Formula, Space group, Case, Functional, Result
Ti3Pd5, P4/mmm, "substitutional Cd on the Ti site (Cd_{Ti}) (next to 10 Pd and 4 Ti), 1 in 12", PBEsol, electronic density of states near the Fermi level (within about 0.4 eV) 0.793 states/eV per atom
Ba5CaSi12, C2/m, far pair, mBEEF, electronic density of states near the Fermi level (within about 0.4 eV) 0.491 states/eV per atom
CoNiCu2, P3m1, -, PBEsol, electronic density of states near the Fermi level (within about 0.4 eV) 0.865 states/eV per atom; spin polarisation near the Fermi level -56.73 %; maximum site-projected spin moment 1.662 Bohr magnetons
CdSnAsSb, Cm, -, PBEsol, electronic density of states near the Fermi level (within about 0.4 eV) 0.110 states/eV per atom; G_Hill 17.09 GPa; E_VRH 45.54 GPa; Poisson's ratio νH in the Hill approximation 0.332; polycrystalline longitudinal sound velocity 3.441 km s⁻¹; polycrystalline shear wave velocity 1.725 km s⁻¹
ordered InGaS0.5Te2.5, Cm, "neutral In vacancy (V_{In}) (next to 1 S and 3 Te), 30-atom cell", PBEsol, electronic density of states near the Fermi level (within about 0.4 eV) 0.212 states/eV per atom
In5Sn3, P4/mmm, -, LDA (VWN), electronic density of states near the Fermi level (within about 0.4 eV) 0.473 states/eV per atom
Heusler TiCo2Al, Fm-3m, "substitutional Nb on the Al site (Nb_{Al}), 12.5% Nb", r2SCAN, electronic density of states near the Fermi level (within about 0.4 eV) 0.340 states/eV per atom; spin polarisation near the Fermi level 87.55 %; total magnetic moment per cell 10 Bohr magnetons; maximum site-projected spin moment 0.986 Bohr magnetons
LaSnBi2, P4/mmm, "neutral native Bi interstitial (Bi_{i}), 32-atom cell", optPBE-vdW, electronic density of states near the Fermi level (within about 0.4 eV) 0.541 states/eV per atom
ordered ScVGe0.5Si0.5, P4mm, "substitutional Hf on the Sc site (Hf_{Sc}) (5-fold site), 25% Hf", PBEsol, electronic density of states near the Fermi level (within about 0.4 eV) 0.833 states/eV per atom; total magnetic moment per cell 0.000 Bohr magnetons; maximum site-projected spin moment 0.000 Bohr magnetons
HfCo3Al2, P-3m1, -, r2SCAN+rVV10, electronic density of states near the Fermi level (within about 0.4 eV) 0.373 states/eV per atom; spin polarisation near the Fermi level 51.79 %; maximum site-projected spin moment 0.972 Bohr magnetons
Pd7ZnAs2Te2, I4/mmm, "neutral Te-on-As antisite defect (Te_{As}), 24-atom cell", vdW-DF-C09, electronic density of states near the Fermi level (within about 0.4 eV) 0.410 states/eV per atom
Ni7PtSi4, I-42m, -, r2SCAN, electronic density of states near the Fermi level (within about 0.4 eV) 0.475 states/eV per atom; Pt2Si–Ni2Si mixing energy (I4/mmm endmembers as reference) -1.042 meV per atom